Task: estimate the HSE06 result for the (010) face of Cu₂GeS₃ in No. 36 (slab thickness = 9.6 Å).
Answer: average nearest-neighbor distance 2.218 Å, film thickness (nucleus to nucleus) 7.937 Å and minimum interatomic distance 2.112 Å

Task: estimate the LDA result for Mg3Cd3Se4Te2 in P3m1.
Answer: theoretical max. energy gap near E_F 0.354 eV and theoretical gap between the highest occupied and lowest unoccupied levels 0.354 eV

Q: What does HSE06 give for VPt₂Pd₆ in No. 69?
A: The mean density of states in a window of roughly ±0.4 eV centred on E_F is 0.712 states/eV per atom.

Q: What does rev-vdW-DF2 give for the (100) face of Ca₄BiTe₂Br in No. 139 (slab thickness = 15.7 Å)?
A: The theoretical band-gap energy is 1.36 eV.